At the DFT (PBE) level, vanadium nitride (P63mc) (ε_biax = +1% in the (0001) plane) shows an electronic density of states at the Fermi level N(E_F) of 0.524 states/eV per atom, a Fermi velocity averaged over the Fermi surface of 2.245 10⁵ m/s, an elastic strain energy of 1.857 meV per atom and a mean biaxial stress (tension positive) of 2.626 GPa.
At the DFT (LDA) level, Cr2YRbO6 (P4/mmm) shows an electronic density of states at the Fermi level N(E_F) of 0.415 states/eV per atom, a DOS spin polarization near E_F of 96.08 % and a maximum local spin moment of 1.865 Bohr magnetons.
According to DFT (LDA), VC (P63/mmc) (started as NiAs type) has an electronic density of states at the Fermi level N(E_F) of 0.769 states/eV per atom, a Fermi velocity averaged over the Fermi surface of 2.780 10⁵ m/s and an energy relative to the rock-salt phase of 270.7 meV per atom.
At the DFT (PBEsol) level, NiAg (R-3m) (+1% biaxial strain in the (11-20) plane) shows an electronic density of states at the Fermi level N(E_F) of 1.042 states/eV per atom and a Fermi velocity averaged over the Fermi surface of 3.292 10⁵ m/s.
According to DFT (r2SCAN), aluminum diboride (P6/mmm) (cell parameters taken from MgB2) has an electronic density of states at the Fermi level N(E_F) of 0.131 states/eV per atom.
At the WC level, indium monosulfide (P63mc) (remark: doubtful) shows an electronic density of states at the Fermi level N(E_F) of 0.349 states/eV per atom.
At the DFT (LDA) level, MnWCoNi (Fmmm) (-1.5% biaxial strain in the (001) plane) shows an electronic density of states at the Fermi level N(E_F) of 1.370 states/eV per atom, an elastic strain energy of 9.818 meV per atom and a mean biaxial stress (tension positive) of -9.425 GPa.
At the DFT (PBEsol) level, ordered W0.5Mo0.5 (Cmmm) (+2% biaxial strain in (100), no Poisson relaxation) shows an electronic density of states at the Fermi level N(E_F) of 0.527 states/eV per atom, a Fermi velocity averaged over the Fermi surface of 7.735 10⁵ m/s, an elastic strain energy of 25.60 meV per atom and a mean biaxial stress (tension positive) of 13.02 GPa.